Calculated properties

Formula; Symmetry; Functional; Bulk modulus [GPa]; experiment
Ca3ZnO4; P-43m; MACE-MPA-0 (machine-learned potential); 74; -
Pt4Tl2Bi3I3; Cm; PET-MAD-S 1.6+D3(BJ) (machine-learned potential); 29; -
MgZn2Cd3O6; Cm; SevenNet-0 (machine-learned potential); 108; -
In3GaN2As2; Pm; PET-OMat-S (machine-learned potential); 76; -
InGa2Bi3; P3m1; PBEsol; 40; -
Y2Lu2S5O; C2; MACE-MPA-0 (machine-learned potential); 75; -
NiPtGeSi; Pmn21; MACE-MPA-0 (machine-learned potential); 144; -
AgCuSn; I4/mmm; PBEsol; 89; -
AlGaSbBi; I212121; PET-OMat-S+D3(BJ) (machine-learned potential); 47; -
W4S7Te; Cm; PET-MAD-S 1.6+D3(BJ) (machine-learned potential); 53; -
PdNi; C2/m; MEAM (force field); 188; -
CrMo5Si2; P-4m2; MACE-MPA-0 (machine-learned potential); 269; -
Zn2PBr; R3m; PET-OMat-S+D3(BJ) (machine-learned potential); 36; -
perovskite barium stannate; -; PBEsol; 152; bulk modulus = 146 GPa (cubic, ceramic)
Hf5ZrN6; C2/m; MACE-MPA-0 (machine-learned potential); 276; -
Ge7C; P-3m1; PET-OMat-S (machine-learned potential); 66; -